Computed values

## clean amorphous Al2O3, surface O atom (bonded to 2 Al, and to Al of the adsorbate; level with the adsorbate-free surface's top heavy atom) beside intact adsorbed AlMe2Cl, coverage 0.90 per nm²
HSE06 ΔSCF on r2SCAN+rVV10 geometries results
remark: its lab check passed, but had no case like this; one small patch, and a learned potential made the glass; at best metastable, as a reacted form is lower
core-level O 1s binding energy (from the vacuum level of the adsorbate-free surface, calibrated to one measured line): 536.86 eV
core-level O 1s binding-energy shift (relative to the substrate's own line): 0.03 eV

## (2×2)-O/Ru(0001) (0.25 ML, hcp hollow), surface O atom (bonded to 3 Ru, and to Ru of the adsorbate; 0.1 Å above the adsorbate-free surface's top heavy atom) beside the adsorbed product of the step Ru(EtCp)2 → Ru(EtCp)* + EtCp*, coverage 0.99 per nm²
PBEsol ΔSCF on r2SCAN+rVV10 geometries results
remark: its lab check passed, but had no case like this; the product may have lower forms
core-level O 1s binding energy (from the Fermi level, calibrated to one measured line): 530.82 eV

## α-cristobalite SiO2(101) surface with 4.9 single silanol groups per nm², surface O atom (bonded to Si, and to Mg of the adsorbate; accepting an H bond from O; 0.4 Å below the adsorbate-free surface's top heavy atom) beside the adsorbed product of the step O-H* + MgCp2 → O-Mg(C5H5)* + CpH, coverage 0.61 per nm²
PBEsol ΔSCF on r2SCAN+rVV10 geometries results
remark: its lab check passed, but had no case like this; the product may have lower forms
core-level O 1s binding energy (from the vacuum level of the adsorbate-free surface, calibrated to one measured line): 536.23 eV
core-level O 1s binding-energy shift (relative to the substrate's own line): -1.71 eV

## OH-terminated m-HfO2(-111) (terminal OH: 2.3 nm⁻², bridging OH: 2.3 nm⁻²), O atom (in C9H21O3Ti; bonded to C and Ti, and to Hf of the surface; one of 2 alike) of the adsorbed product of the step O-H* + Ti(OiPr)4 → O-Ti(OiPr)3* + iPrOH, coverage 0.76 per nm²
PBEsol ΔSCF on r2SCAN+rVV10 geometries results
remark: its lab check passed, but had no case like this; the product may have lower forms
core-level O 1s binding energy (from the vacuum level of the adsorbate-free surface, calibrated to one measured line): 536.53 eV
core-level O 1s binding-energy shift (relative to the substrate's own line): 1.18 eV

## gaseous trimethoxy(methyl)silane (SiMe(OMe)3), O atom (bonded to C and Si; one of 3 alike), isolated molecule
PBEsol ΔSCF on r2SCAN+rVV10 geometries results
core-level O 1s binding energy (from the vacuum level, calibrated to one measured line): 537.95 eV
core-level O 1s binding-energy shift (relative to O bonded to 2 H in gaseous H2O): -1.95 eV

## hydroxylated monoclinic ZrO2(-111), with 4.5 bridging OH per nm², surface O atom (bonded to Zr, and to Zr of the adsorbate; 0.3 Å above the adsorbate-free surface's top heavy atom) beside the adsorbed product of the step (O)2Zr(C5H5)(NMe2)* + H2O → (O)2Zr(C5H5)(OH)* + HNMe2 (earlier: ZrCp(NMe2)3 binds at O-H and loses NMe2 as HNMe2, then the grafted group loses NMe2 as HNMe2 to another O-H), coverage 0.75 per nm²
HSE06 ΔSCF on r2SCAN+rVV10 geometries results
remark: its lab check passed, but had no case like this; the product may have lower forms
core-level O 1s binding energy (from the vacuum level of the adsorbate-free surface, calibrated to one measured line): 533.92 eV
core-level O 1s binding-energy shift (relative to the substrate's own line): -0.71 eV

## bare Ir(111) slab, O atom (bonded to C, and to Ir of the surface; accepting an H bond from O) of intact adsorbed acetylacetone (enol), coverage 0.98 per nm²
RPBE ΔSCF on r2SCAN+rVV10 geometries results
remark: its lab check passed, but had no case like this
core-level O 1s binding energy (from the Fermi level, calibrated to one measured line): 530.40 eV

## Si(100)-2×1 surface saturated with H–Si–Si–OH dimers, all oriented the same way within a row, O atom (in a molecule with no bond to the surface; bonded to H and C; accepting an H bond from O, donating an H bond to O) of intact adsorbed iPrOH, coverage 0.85 per nm²
r2SCAN ΔSCF on r2SCAN+rVV10 geometries results
core-level O 1s binding energy (from the vacuum level of the adsorbate-free surface, calibrated to one measured line): 536.99 eV

## OH-terminated amorphous InGaZnO4 (6.9 OH nm⁻²), surface O atom (bonded to Ga and In, and to Al of the adsorbate; 1.2 Å below the adsorbate-free surface's top heavy atom) beside the adsorbed product of the step O-H* + AlMe3 → O-AlMe2* + CH4, coverage 0.86 per nm²
r2SCAN ΔSCF on r2SCAN+rVV10 geometries results
remark: its lab check passed, but had no case like this; one small patch, and a learned potential made the glass; the surface is metastable, as it has a lower form; the product may have lower forms
core-level O 1s binding energy (from the vacuum level of the adsorbate-free surface, calibrated to one measured line): 535.31 eV
core-level O 1s binding-energy shift (relative to the substrate's own line): 0.76 eV
initial-state part of the O 1s shift (relative to the substrate's own line): 0.06 eV
final-state (screening) part of the O 1s shift (relative to the substrate's own line): 0.70 eV

## hydroxylated w-ZnO(0001) with a bridging OH coverage of 5.6 nm⁻², surface O atom (bonded to H and Zn, and to In of the adsorbate; donating an H bond to O; 0.5 Å above the adsorbate-free surface's top heavy atom) beside the adsorbed product of the step O-H* + InMe3 → O-InMe2* + CH4, coverage 0.92 per nm²
HSE06 ΔSCF on r2SCAN+rVV10 geometries results
remark: its lab check passed, but had no case like this; the slab has an unscreened polarization field; the slab's own field lowers the top's lines by roughly 0.2 eV against the substrate's; the product may have lower forms
core-level O 1s binding energy (from the vacuum level of the adsorbate-free surface, calibrated to one measured line): 534.02 eV
core-level O 1s binding-energy shift (relative to the substrate's own line): 0.91 eV

## In2O3(111) (bixbyite, clean surface), surface O atom (bonded to 2 In, and to Hf of the adsorbate; 0.3 Å above the adsorbate-free surface's top heavy atom) beside the adsorbed product of the step HfCl4 → HfCl3* + Cl*, coverage 0.56 per nm²
PBEsol ΔSCF on r2SCAN+rVV10 geometries results
remark: its lab check passed, but had no case like this; the product may have lower forms
core-level O 1s binding energy (from the vacuum level of the adsorbate-free surface, calibrated to one measured line): 535.11 eV
core-level O 1s binding-energy shift (relative to the substrate's own line): 0.01 eV

## gaseous methanol (MeOH), O atom (bonded to H and C), isolated molecule
r2SCAN ΔSCF on r2SCAN+rVV10 geometries results
core-level O 1s binding energy (from the vacuum level, calibrated to one measured line): 539.10 eV
core-level O 1s binding-energy shift (relative to O bonded to 2 H in gaseous H2O): -0.80 eV
initial-state part of the O 1s shift (relative to O bonded to 2 H in gaseous H2O): -0.09 eV
final-state (screening) part of the O 1s shift (relative to O bonded to 2 H in gaseous H2O): -0.71 eV

## Si0.5Ge0.5(100)-(2×1), with one H on each dimer atom, O atom (in C2H2F3O2; bonded to C, and to Si of the surface) of reacted CF3COOH (turned into C2H2F3O2 (with H from the slab, on Si)), coverage 0.82 per nm²
PBEsol ΔSCF on r2SCAN+rVV10 geometries results
remark: one random arrangement of the alloy; other products may be lower
core-level O 1s binding energy (from the vacuum level of the adsorbate-free surface, calibrated to one measured line): 536.87 eV

## amorphous SiO2 between W(110) electrodes with 1.8 more O per nm², O atom (bonded to 1 Si at 1.64 Å and 2 W at 2.18 Å; 1.7 Å into the amorphous SiO2 from the electrode's outer plane) in a stack
r2SCAN ΔSCF results
remark: atoms' shifts narrowly missed their lab check; one small model of the interface; the stack has a lower, rebuilt form; the oxide's binding energies are probably too high
core-level O 1s binding energy (from the Fermi level, calibrated to one measured line): 531.22 eV

## bare MgO (100) substrate, surface O atom (bonded to H and 5 Mg; donating 2 H bonds to O; 0.2 Å above the adsorbate-free surface's top heavy atom) beside reacted acetylacetone (enol) (split into C5H7O2 (on Mg) and H (on O)), coverage 0.71 per nm²
HSE06 ΔSCF on r2SCAN+rVV10 geometries results
remark: other products may be lower
core-level O 1s binding energy (from the vacuum level of the adsorbate-free surface, calibrated to one measured line): 536.10 eV
core-level O 1s binding-energy shift (relative to the substrate's own line): 2.40 eV